DFT results

AuSbH4 in Cmmm, #65, at a pressure of 4.5 GPa / PBE+D3(BJ) / volume 10.7 Å³/atom
AgCu5I6 in Pm, #6 / GFN1-xTB (tight binding) / volume 30.6 Å³/atom
ordered Hg0.5Zn0.5S in P3m1, #156 / SevenNet-l3i5 (machine-learned potential) / volume 23.5 Å³/atom
AgCu2Sn in P-6m2, #187 / LDA / volume 16.9 Å³/atom
ScLiH2F2 in R3m, #160 / PBE+D3(BJ) / volume 10.4 Å³/atom
AgMgAuSn in F-43m, #216, at a pressure of 4.5 GPa / PBE / volume 19.1 Å³/atom
WNbCN in Pm, #6 / r²SCAN / volume 11.6 Å³/atom
PtNi3GeSi3 in Pm, #6, uniaxial strain ε = -3% along [001] / r²SCAN / volume 12.9 Å³/atom
WMo6C7 in P-6m2, #187, at a pressure of 4 GPa / PBE / volume 10.3 Å³/atom
Hf2Zr2C3N in R3m, #160, uniaxial strain ε = +1% along [0001] / MACE-MPA-0 (machine-learned potential) / volume 12.7 Å³/atom
cadmium tin diarsenide (CdSnAs2) in R-3m, #166 / PET-OMat-S (machine-learned potential) / volume 23.5 Å³/atom
Sn2Si4CGe5 in Cm, #8, at a pressure of 2 GPa / GFN1-xTB (tight binding) / volume 21.2 Å³/atom